β-Si3N4(0001) with 6.0 Si-H and 6.0 NH per nm², reaction Si-H* + aniline → Si-NHPh* + H2, 1.50 nm² cell, gas at 10 Pa by transition-state theory on rev-vdW-DF2//r2SCAN+rVV10 (remark: not checked against measurements) → log10 of the rate constant of desorption of the gaseous product in s⁻¹ (250 °C) 12.9
OH-terminated amorphous SiO₂ (4.1 OH nm⁻²), reaction O-H* + HfCp2Cl2 → O-Hf(C5H5)2Cl* + HCl (HfCp2Cl2 = dichlorobis(cyclopentadienyl)hafnium) at a full inhibitor layer of (dimethylamino)trimethylsilane (bound by SiMe3(NMe2) + H* → SiC3H9* + C2H7N; 2.8 per nm²), less one molecule per cell,, at a gas pressure of 10 Pa, in a 1.45 nm² simulation cell by transition-state theory on HSE06-D3(BJ)//r2SCAN+rVV10 (remark: not checked against measurements; one patch of a glass that a learned potential made; the slab has a lower form; with estimated vibrations) → log10 of the net rate per site in s⁻¹, ignoring competing reactions (150 °C) -9.9, log10 of the net rate per site in s⁻¹, ignoring competing reactions (250 °C) -8.3, log10 of the net rate per site in s⁻¹, ignoring competing reactions (350 °C) -7.2
Mo₅Si₃ (I4/mcm, No. 140), Si_{Mo}, Mo site, Wyckoff 4b by r²SCAN → relaxation volume (192-site supercell) -2.7 Å³, distance from the defect atom to the nearest Mo atom 2.36 Å, displacement of the Si defect atom from the center of its site 0.19 Å, Bader charge of the Si defect atom 0.10 e
BFCl + H⁺ + 2e⁻ channel in the electron ionization of gas-phase BHFCl by B2GP-PLYP-D3(BJ)//ωB97X-D3(BJ) (remark: not checked against measurements) → thermochemical threshold energy at 0 K 18.03 eV
2H-MoTe₂ (P6₃/mmc, No. 194), Mgᵢ, Δμi = 0 for all elements, relative to the elemental phases by rev-vdW-DF2 with HSE06 band edges (remark: a lower state may be missing; not checked against measurements) → formation energy with Fermi level in mid gap 0.57 eV, most stable charge with Fermi level in mid gap 2 e
amorphous In-Ga-Zn-O (In:Ga:Zn = 4:2:3), 16 Ga atoms, quenched, defect-free, sample ID 1 by r2SCAN with semicore states (remark: such values missed their lab check; a learned potential made the glass) → mean size of the quadrupole coupling C_Q of ⁷¹Ga (over all) 15.1 MHz, mean size of the quadrupole coupling C_Q of ⁷¹Ga (over the 9 bonded to 4 O) 14.9 MHz, mean size of the quadrupole coupling C_Q of ⁷¹Ga (over the 7 bonded to 5 O) 15.4 MHz
vacancy-compensated Ba-doped Pca2₁ ZrO₂, Ba on 6.25% of cation sites and vacancies on 3.12% of O sites, (001) film with εxx = εyy = -2% in the film plane, one quasirandom Zr₃₀Ba₂O₆₂ supercell, monodomain, index 1 for the long axis, index 3 for the polarization direction relative to fluorite by GGA-PBEsol (remark: not checked against measurements; functionals disagree widely) → piezoelectric constant d33,f of a clamped film (along its normal) -3.37 pm/V
pseudomorphic Si₀.₇₅Ge₀.₂₅(001)-2×1 on the Si lattice (−1.0% strain), with co-adsorbed H on sites surrounding the reaction site, reaction SiH2Cl2(g) → SiH2Cl* + Cl* (dissociative adsorption) at the two atoms of one dimer (bare Ge and bare Ge), 2.36 nm² surface cell by transition-state theory on HSE06-D3(BJ)//r2SCAN+rVV10 (remark: r2SCAN+rVV10 missed its lab check on barriers; one random arrangement of the alloy) → log10 of the rate of crossing the barrier in s⁻¹ (from the gas at 1 Torr, per free site, 400 °C) 2.2, log10 of the rate of crossing the barrier in s⁻¹ (from the gas at 1 Torr, per free site, 600 °C) 2.1, log10 of the rate of crossing the barrier in s⁻¹ (from the gas at 1 Torr, per free site, 800 °C) 2.0, log10 of the rate of crossing the barrier in s⁻¹ (from the gas at 1 Torr, per free site, 1000 °C) 2.0, log10 of the rate constant of crossing the barrier in s⁻¹ (from the adsorbed state, 400 °C) 9.4, log10 of the rate constant of crossing the barrier in s⁻¹ (from the adsorbed state, 600 °C) 10.0
gas-phase dissociative ionization e⁻ + Si(NHSiMe3) → Si + NHSiMe3⁺ (rearranged) + 2 e⁻ by CCSD(T)//ωB97X-D3(BJ) (remark: not checked against measurements) → thermochemical threshold energy at 0 K 10.27 eV
melt-quenched amorphous InGaZnO₄ (quench rate 270 K/ps), O atom (neighbours Ga at 1.82 Å (which has 4 O), In at 2.11 Å (5 O), In at 2.12 Å (4 O); 2.46 Å from the defect) at an O vacancy holding one H (charge 0; as H on metal; the missing O was bonded to 1 In, 1 Ga and 1 Zn; nearest metals Zn at 1.7 Å, In at 2.1 Å, Ga at 2.5 Å, Zn at 3.2 Å and Zn at 3.5 Å) by r²SCAN (remark: a learned potential made the glass; this form is never the stable one in HSE06) → net s spin on the atom (in its PAW sphere) 0.004 electrons, net p spin on the atom (in its PAW sphere) 0.054 electrons
reaction TiI₄(g) + 4 SiH₂I₂(g) → TiSi₂(s) + 2 SiI₂(g) + 8 HI(g) by CCSD(T) with measured sublimation enthalpies and rev-vdW-DF2's formation energy of the solid → reaction enthalpy at 298 K 7.21 eV
AlN(101̄0) slab whose top Al atoms each carry one NH₂ and whose top N atoms each carry one H, reaction N-AlMeCl* + NH2 → N-AlCl(CH2)* + NH3 (hydrogen abstraction by a radical; following N-H* + AlMe2Cl → N-AlMeCl* + CH4; the grafted Al is bonded to one N and one NH2 of the surface), 0.93 nm² supercell by HSE06-D3(BJ)//r2SCAN+rVV10 → calculated gap of the thin slab with its surface states (before the step) 4.94 eV, highest occupied level of the slab (before the step, relative to vacuum) -6.44 eV, lowest unoccupied level of the slab (before the step, relative to vacuum) -1.50 eV, calculated gap of the thin slab with its surface states (at the transition state) 3.09 eV, calculated gap of the thin slab with its surface states (after the step, with any gaseous product gone) 3.62 eV, highest occupied level of the slab (after the step, with any gaseous product gone, relative to vacuum) -6.27 eV